1. non-crystalline TiSi2O6, reaction Ti-O + H2O → Ti-OH + H-O of one molecule with one Ti-O bond, product of attack on Ti with 4 O ligands, at one bond of length 1.75 Å selected for a low TS, leaving O attached to 2 Ti at 99° relative to the bond: r2SCAN+rVV10 (remark: a learned potential made the glass; other bonds change too; the attacked bond doesn't fully break) leaving-group distance d(Ti–O_lg) at the attacked Ti 2.01 Å, interatomic distance from the attacked Ti center to the O of the reacting molecule 1.90 Å, r(O_mol···H_transferred) 2.95 Å, O(leaving)–H(transferred) distance 0.97 Å
2. non-crystalline TiO2, reaction Ti-O + H2O → Ti-OH + H-O of one molecule with one Ti-O bond, final state of the reaction at one typical site: 2.02 Å bond, attacked Ti with 6 O neighbors, leaving O with 3 Ti neighbors, angles to the bond 101° and 138°: r2SCAN+rVV10 (remark: a learned potential made the glass; other bonds change too; the attacked bond doesn't fully break) leaving-group distance d(Ti–O_lg) at the attacked Ti 2.27 Å, interatomic distance from the attacked Ti center to the O of the reacting molecule 2.17 Å, r(O_mol···H_transferred) 3.30 Å, O(leaving)–H(transferred) distance 0.99 Å